DFT results

r²SCAN run on ordered BaPtZn0.25Cd0.75 (Imm2) finished: mean distance from Cd to its 3 nearest neighbours = 2.732 Å